DFT results

HfWSi2C4 (P3m1), Ge at the C position (next to 4 Si), 1 in 16 by GGA-PBEsol → substitution energy E_sub 2.22 eV
potassium thallium gallium fluoride (K2TlGaF6) (R-3), H at the F position, 1 in 18 by SevenNet-l3i5 (machine-learned potential) → substitution energy E_sub 4.28 eV
HfWCr4 (F-43m), Cu substituting for Cr, 1 in 16 by BLYP (remark: doubtful: it includes the strain energy of another functional's geometry) → substitution energy E_sub 0.62 eV
Ca-Ni-Ga compound CaNi4Ga8 (C2/m), Pt at the Ni position, 1 in 8 by r²SCAN → substitution energy E_sub -0.59 eV
AuCu3-type ScGa3, Sn at the Ga position, 1 in 24 by PET-MAD-S 1.6 (machine-learned potential) → substitution energy E_sub 0.56 eV
silver zinc aluminum telluride (AgZn2AlTe4) (I-42m), Ga at the Al position, 1 in 4 by r²SCAN → substitution energy E_sub 0.39 eV
hcp Co (P63/mmc), Re substituting for Co, 1 in 36 by r²SCAN (remark: doubtful: it includes the strain energy of another functional's geometry) → substitution energy E_sub 1.31 eV
Au (gold) (Im-3m), Be at a substitutional site, 1 in 32 by PET-OMat-S (machine-learned potential) → substitution energy E_sub 0.18 eV
ordered In0.75Ga0.25P (R3m), Se at the P position (site 4 of 8), 1 in 24 by PET-OMat-S (machine-learned potential) → substitution energy E_sub -0.38 eV
magnesium yttrium rhodium phosphide (MgY2Rh4P3) (C222), Zr at the Y position, 1 in 6 by GGA-PBEsol (remark: doubtful: it relaxed to a cell whose proportions differ from the given one's by over 8%) → substitution energy E_sub 0.73 eV
lithium lanthanum yttrium telluride (Li2LaYTe4) (P2/m), Na at the Li position (site 2 of 2), 1 in 8 by GGA-PBEsol → substitution energy E_sub 0.13 eV
post-perovskite magnesium metasilicate, In at the Si position, 1 in 12 by GGA-PBEsol → substitution energy E_sub 6.54 eV